First-principles data

| formula | space group | case | method | remark | ⁶⁹Ga quadrupole coupling constant [MHz] | quadrupolar asymmetry parameter ηQ | site spin magnetisation (Voronoi-cell integration) [electrons] | spin-up minus spin-down s occupation in the atom's PAW sphere [electrons] | atomic p spin population ρp (PAW sphere) [electrons] |
|---|---|---|---|---|---|---|---|---|---|
| wurtzite GaN | P63mc | Mn on Ga's site next to a vacancy of Ga, charge -2, spin 3/2, about Cs symmetry, nucleus: Ga with 4 N at 1.94 to 1.96 Å, 3.18 Å from the atom with the most spin | HSE06 | may be spin-contaminated | 4.80 | 0.09 | 0.004 | 0.002 | 0.001 |